Task: estimate the HSE06 result for thortveitite-type zinc pyrovanadate (-1.5% biaxial strain in the (001) plane).
Answer: theoretical smallest direct gap 4.116 eV and directional harmonic mean hole mass ⟨1/mh*⟩⁻¹ 1.978 m_0

Q: What does SCAN give for LaHfPO6 (P312)?
A: The directional harmonic mean hole mass ⟨1/mh*⟩⁻¹ is 1.185 m_0.

Q: What does HSE06+D3 give for SiSSe (P2221)?
A: The ΔE vs. Pmm2 order is -14.16 meV per atom.

Q: What does PBEsol give for LiF2H (R-3m) (+1.5% biaxial strain in the (11-20) plane)?
A: The theoretical smallest direct gap is 8.143 eV.

Task: estimate the r2SCAN result for CdWN2 (P63/mmc).
Answer: theoretical Eg 0.00 eV

Task: estimate the r2SCAN result for Zr2TiCo3Cu6 (Fmmm).
Answer: mean atomic volume 12.9 Å^3/atom

Task: estimate the PET-OMat-S+D3(BJ) (machine-learned potential) result for C2N2O6S2 (C2/c) (remark: without LO-TO splitting).
Answer: maximum zone-center phonon frequency (no LO-TO splitting) 1689 cm⁻¹

Task: estimate the HSE06 result for Ba2SrInO (P4/mmm).
Answer: mean atomic volume 31.9 Å^3/atom